Simulation summary

crystal	space group	case	theory	remark	result
the aqueous cleavage of the Si-N bond of Si(NH2)2(OH)-NH2 (a cluster model of silicon nitride) by two HF	-	3 further explicit waters, etchant at 1 mol/L, its parts already together, an alternative to the lowest path found, associative path	PBE0-D3(BJ)/SMD//B3LYP-D4	this method missed its lab check; ωB97M-V's Si-N barriers are far below those from measured etch rates	free energy of activation ΔG_act (25 °C, max. rise from reactants or any prior minimum) 53.1 kJ mol⁻¹
Ir(111) with no preadsorbed species	-	band of the Ir-F stretch of F bonded to Ir (mixed with the skeletal bend at B bonded to two F and Ir; one mode per cell) at the reacting site before the step F* + BF2* → BF3 (earlier: BF3 dissociates at its bond to F), simulation cell of 1.0 nm²	rev-vdW-DF2	-	average length of the stretching bonds 1.990 Å
CaF2	Fm-3m	Ni migration by the interstitial mechanism, path: the lowest for long-range travel, charge +2	r2SCAN	a rival form or path lies close; the supercell may bias an open shell's anisotropy; not checked against measurements	minimum eigenvalue of ΔPij = Pij(saddle) − ⟨Pij(ground state)⟩, averaged over orientations, P being the elastic dipole tensor (positive for expansion) -0.1 eV; middle principal value of the elastic dipole difference between the transition state and the orientational average of the ground state, positive for expansion 5.2 eV; maximum eigenvalue of the elastic dipole difference P_saddle − ⟨Pgs⟩, with ⟨ ⟩ the average over orientations (positive = expansive) 15.8 eV
the reaction H2* → 2 H* on Al/Cu-terminated θ-CuAl2(101)	-	-	optB88-vdW//rev-vdW-DF2	not checked against measurements	ΔE_rxn (species adsorbed separately) -0.41 eV
periclase (MgO)	-	point defect Re_{Mg}, charge state +2, 3 unpaired electrons, free-carrier scattering neglected, defect concentration 1 × 10²⁰ cm⁻³, T = 300 K, RTA	HSE06 (partly with r2SCAN force constants) + T-matrix and Boltzmann transport	the same calculation in r2SCAN missed its lab check on dopants that give free carriers; the defect's scattering is probably a little low; leaves out scattering by the defect's spin or reorientation	phonon frequency at 50% thermal conductivity accumulation 6.8 THz; phonon MFP at 50% thermal conductivity accumulation 20 nm
anatase TiO2 with 1 Y for Ti and 1 V for Ti in 16 formula units	-	lowest arrangement found, stress-free, space group P1	LDA	not checked against measurements	theoretical band-gap energy 1.96 eV
indium gallium oxide (amorphous, 1 In per 5 Ga)	-	O vacancy (charge +1; the missing O was bonded to 3 Ga; nearest metals Ga at 1.9 Å, Ga at 2.0 Å, Ga at 2.4 Å, Ga at 2.9 Å and In at 3.7 Å)	r2SCAN	not checked against measurements; a learned potential made the glass; this form is never the stable one in HSE06	RMS field spread σB of the whole In, Ga and H EPR hyperfine pattern about its center of gravity 58.5 mT; square root of the second central moment of the full EPR spectrum due to In, Ga and H hyperfine interactions without the nucleus contributing most 26.9 mT; fractional spin participation ratio in a supercell of approximately 180 atoms 0.044
cubic AlAs	F-43m	V_Al at the As core of the 30° Shockley partial dislocation, Burgers vector 1/6⟨112⟩, line along ⟨110⟩, glide plane (111), core structure: glide set, with its core atoms paired along the line, one defect per 16.1 Å of line	r2SCAN	not checked against measurements	charge transition level ε(+3/+1) in the bulk, relative to the VBM 0.27 eV; charge transition level ε(+1/0) in the bulk, relative to the VBM 0.34 eV; charge transition level ε(0/-1) in the bulk, relative to the VBM 0.56 eV; charge transition level ε(-1/-2) in the bulk, relative to the VBM 0.85 eV; charge transition level ε(-2/-3) in the bulk, relative to the VBM 1.19 eV
hydroxylated m-ZrO2(-111) slab with 4.5 bridge-bonded OH per nm² of surface	-	Co atom (bonded to 5 C and Co; one of 2 alike) of intact adsorbed dicobalt hexacarbonyl tert-butylacetylene, coverage 0.75 × 10¹⁴ cm⁻²	r2SCAN+rVV10	at best metastable, as a reacted form is lower	min. Co-C bond distance 1.75 Å; Co-C bond length (max) 1.97 Å; cobalt–cobalt bond length 2.45 Å; z coordinate relative to the highest non-hydrogen atom of the slab without adsorbate 3.1 Å
decomposition of SiH2Cl2* into SiH2Cl* and Cl* over Si-terminated C54 TiSi2(111) with C6H6 preadsorbed at 1.7 × 10¹⁴ cm⁻²	-	A = 1.82 nm²	harmonic transition-state theory on rev-vdW-DF2	this method missed its lab check on clean surfaces' barriers; it may split as it lands; the saddle has no imaginary mode on a rigid slab	log₁₀ of the forward rate constant kf (s⁻¹) at 200 °C 10.2; log₁₀ of the forward rate constant kf (s⁻¹) at 300 °C 10.7; log₁₀ of the forward rate constant kf (s⁻¹) at 400 °C 11.0
H–Ge(100)(2×1) with one Ge–H bond per dimer atom	-	band of the Ge-N stretch of N bonded to two C and Ge (mixed with the skeletal bend at N bonded to two C and Ge; the higher in wavenumber of 2 such; one mode per cell) at the reacting site after the step Ge-H* + Hf(NEtMe)4 → Ge-NEtMe* + HfH(NEtMe)3, simulation cell of 1.3 nm²	PBEsol	the product may have lower forms	harmonic frequency 594 cm^-1
a-InGaZnO4 (cooling rate 3 K/ps)	-	Ga atom (with a share of the trapped electrons; neighbours O at 1.89, 1.89 and 1.99 Å; nearest metal Zn at 2.50 Å; 1.43 Å from the defect) at an O vacancy with one H 2.4 Å away (charge -1; as H on metal; the missing O was bonded to 2 Ga and 1 Zn; the metals nearest to the vacant site are Zn at 1.4 Å, Ga at 1.4 Å, Ga at 2.0 Å, Zn at 3.4 Å and Zn at 3.7 Å)	r2SCAN	not checked against measurements; a learned potential made the glass; it may ionize in a larger cell; metals trap two of the electrons, and in HSE06 such forms are almost never as stable as charge +1; without the cell's charged background, about 0.2 eV higher per unit of positive charge; with the core hole its sign may differ	Ga 1s BE shift (initial state only) vs. mean Ga BE of the defect-free film -0.33 eV; initial-state gallium 1s core-electron binding energy minus that of the same atom without the defect 0.04 eV
bixbyite Y2O3	-	point defect Ni_{Y}, Y sublattice position coordinated by 6 O atoms, mean separation 2.28 Å, total spin magnetization 1 μB (charge state -2), 0 μB (charge state -3), metastable state of the -2 defect	HSE06	it has rearranged away from the named sites; such barriers missed their lab check, and real ones can be far lower	classical electron-capture energy barrier from the crossing of the configuration-coordinate curves, initial charge -2 0.13 eV; Marcus-theory energy barrier to electron capture, initial charge -2 0.12 eV
trigonal Ta2N	P-31m	point defect Fe_{i}	PBEsol on r2SCAN geometries	not checked against measurements	Fe defect formation energy (reference: elemental bulk Fe) 4.18 eV
the reaction N2O* → NO* + N* on Mo(110) precovered with 2.3 (Cp) per nm²	-	1.75 nm² cell	harmonic transition-state theory on rev-vdW-DF2	this method missed its lab check on clean surfaces' barriers	base-10 logarithm of the per-site reverse rate constant in s⁻¹ at 300 °C and unit coverages -8.2; log10 of the reactive sticking coefficient at 300 °C, neglecting site blocking by the layer 0.0
SiH3SiHSiH3 adsorbed on Co/Si-terminated CoSi(100) precovered with 2.6 acac per nm²	-	1.56 nm² cell, acac: acetylacetonate	rev-vdW-DF2	this method missed its lab check on clean surfaces	formation energy relative to SiH4(g) and H2(g) -1.29 eV